## AgBi2O6Ta (P21/c)
r²SCAN results
B/G: 1.86
longitudinal sound velocity: 3.81 km/s
transverse sound velocity: 2.13 km/s
vm: 2.38 km/s
Debye temperature: 288 K
minimum lattice contribution to the thermal conductivity: 0.75 W/(m·K)

## Zn2SiS4 (I-42m)
r²SCAN results
electron effective mass for density of states calculations: 0.40 m0
effective density of states for electrons at T = 300 K: 6.3e+18 per cm³
ΔE to next CB: 0.25 eV
hole effective mass: 0.96 m0
mdh*: 1.4 m0
NV (300 K): 4.3e+19 per cm³

## beta-NaSn
HSE06 results
calculated Eg: 0.73 eV

## Au5PdSr6 (Cmmm)
r²SCAN results
C44: 18.9 GPa
C55: 19.2 GPa
C66: 20.5 GPa